First-principles data

GeSi2O6 (C2/c, no. 15) by r2SCAN → mean atomic volume 14.5 Å³ per atom
TaCl3Br (Immm, no. 71), Se substitutional on Br, 1/8 substitution by optB86b-vdW → computed highest occupied to lowest unoccupied eigenvalue gap 0.462 eV
La6PtSe3S2 (P-1, no. 2), neutral Pt antisite on the S site, pure-element reservoirs, 36-atom supercell by r²SCAN+SOC (remark: doubtful: it includes the strain energy of another functional's geometry) → E_form 2.77 eV
Ca5Pb3 (P6_3/mcm, no. 193), (10-11) surface plane, thickness t = 13.0 Å by r2SCAN → work function φ 2.76 eV
TiPtCuAl (F-43m, no. 216) by r²SCAN+SOC → DOS near EF (about ±0.2 eV) 0.358 states/eV per atom, Fermi velocity averaged over the Fermi surface 2.545 10⁵ m/s
BaSrAgSbO6 (I-4, no. 82) by r2SCAN (remark: doubtful) → average electron effective mass 1.90 m_0
ScGeTe3, Se substituting for Te (next to 3 Ge and 3 Sc) in a sheet, 1 in 12 by r2SCAN → DOS near EF (about ±0.4 eV) 0.404 states/eV per atom
IrBiSe (P21/c) by PBEsol → mean atomic volume 21.8 Å³ per atom
Pb2MgGeSe3S (Pmm2, no. 25) by HSE06 → excess enthalpy over a mechanical mixture of Pmm2 Pb2MgGeS4 and Pmm2 Pb2MgGeSe4 7.001 meV atom⁻¹
HfTiMoPd (P4mm, no. 99), (110) surface plane, thickness t = 6.8 Å by r²SCAN+rVV10 → work function φ 4.33 eV
MoSi2 (Pnma, no. 62), (001) surface plane, thickness t = 8.4 Å by TASK → DOS near EF (about ±0.2 eV) 0.189 states/eV per atom
Y6NiSi2 (P-62m) by HSE06 → mean atomic volume 24.9 Å³ per atom
Au6CuIn3 (R-3, no. 148), Pd substitutional on Au (next to 5 Au, 1 Cu and 5 In), 1/24 substitution by HSE06 → DOS near EF (about ±0.4 eV) 0.271 states/eV per atom
ordered In0.5Ga0.5Te (P3m1, no. 156) by rev-vdW-DF2 → mean atomic volume 33.4 Å³ per atom
ZrAuGa (P6_3mc, no. 186), (11-20) surface plane, thickness t = 8.7 Å by r2SCAN → work function φ 4.54 eV
Zr4AuIn3 (P4/mmm, no. 123) by HSE06 → DOS near EF (about ±0.2 eV) 0.505 states/eV per atom
BiGaO3 (Pcca), (001) surface, 5.0 Å film by vdW-DF → ionization potential (IP) 4.97 eV
CsAuH3 (I4/mmm, no. 139) by PBEsol → C13 12.62 GPa, C33 24.62 GPa, C44 10.26 GPa, Poisson's ratio (Voigt–Reuss–Hill average) 0.283, speed of sound (longitudinal, polycrystalline) 2.037 km/s, aggregate shear-wave velocity VS 1.120 km/s
RbEuS2 (R-3m, no. 166) by PBEsol+SOC → DOS near EF (about ±0.2 eV) 1.037 states/eV per atom, largest local spin magnetic moment μ_spin 6.157 μB, maximum absolute site-resolved orbital moment m_orb 0.849 μB
CuAu-type NbIr, Mo substitutional on Ir, 1/16 substitution by r2SCAN (remark: doubtful) → substitution energy E_sub 1.88 eV
NbMo5Pt2 (P-4m2, no. 115), neutral Pt vacancy, pure-element reservoirs, 32-atom supercell by PBEsol → E_form 3.72 eV
In8P3As4Sb (R3m, no. 160), neutral P vacancy (site 1 of 3), 48 atoms per supercell by r2SCAN (remark: doubtful) → total spin magnetic moment of the cell 0.000 μB, largest local spin magnetic moment μ_spin 0.000 μB
Ba2AuIn4Ge3 (C222, no. 21), Sb substitutional on Ge (4-fold site), 1/9 substitution by HSE06 → DOS near EF (about ±0.4 eV) 0.325 states/eV per atom
Pd8SbTe2 (C2/m, no. 12) by r2SCAN → shortest interatomic contact 2.618 Å